Computed values

Calculations on hexagonal LiNbNCl (P-6m2) (at 3 GPa) with DFT-PBEsol yield a density of states within about 0.2 eV of the Fermi level of 0.516 states/eV per atom. Calculations on orthorhombic OsRuB4 (Pmm2) (+2% biaxial strain in the (001) plane, other dimensions held) with DFT-PBE yield a density of states within about 0.2 eV of the Fermi level of 0.215 states/eV per atom. Calculations on cubic Mn2PdAu (Fm-3m) with LDA (VWN) (remark: not the ground state) yield a density of states within about 0.2 eV of the Fermi level of 0.694 states/eV per atom, a mean Fermi velocity of 5.299 10⁵ m/s, a spin polarisation near the Fermi level of -54.49 % and a largest spin moment on one atom of 3.732 μB. With rev-vdW-DF2, we obtain for monoclinic Ti2SiTe6 (C2/m) (-2% biaxial strain in the (001) plane) a density of states within about 0.2 eV of the Fermi level of 0.453 states/eV per atom and a mean in-plane stress, positive in tension of -2.008 GPa.